Calculated properties

- Sn on one Ti site 4.2 Å below the TiN(100) surface: r2SCAN+rVV10 on rescaled rev-vdW-DF2 geometries (remark: the same calculation in rev-vdW-DF2 missed its lab check on pure metals) substitution energy (Sn taken from solid α-Sn, Ti returned to solid Ti) 7.07 eV
- H in place of one Si atom 4.4 Å below the Si-terminated tetragonal MoSi2(112) surface, H sits at the side of the vacancy, whose formation is included: r2SCAN+rVV10 on rescaled rev-vdW-DF2 geometries (remark: the same calculation in rev-vdW-DF2 missed its lab check on pure metals) substitution energy (H taken from gaseous ½ H2, Si returned to solid Si) 2.43 eV
- Co in place of one Ru atom 0.7 Å below the Ru(10-10) surface: rev-vdW-DF2 (remark: this method missed its lab check on pure metals; its moment differs between functionals, so its structure may too) substitution energy (Co taken from ferromagnetic solid Co, Ru returned to solid Ru) 0.15 eV
- Hf in place of one Si atom 5.0 Å below the Si/Ti-terminated TiSi(210) surface, axes b < c < a: r2SCAN+rVV10 on rescaled rev-vdW-DF2 geometries (remark: the same calculation in rev-vdW-DF2 missed its lab check on pure metals) substitution energy (Hf taken from solid Hf, Si returned to solid Si) 3.70 eV